DFT results

Task: estimate the DFT (PBEsol) result for neutral Mn on the Co site in L21 Co2MnGa (32-atom cell) (remark: doubtful).
Answer: density of states within about 0.4 eV of the Fermi level 0.626 states/eV per atom, spin polarisation near the Fermi level 56.81 %, net spin moment of the cell 30.64 μB and largest spin moment on one atom 2.598 μB

Task: estimate the DFT (PBE) result for the Al1 In2 Sb3(100) surface (I-4m2) (9.2 Å film).
Answer: electron affinity 3.86 eV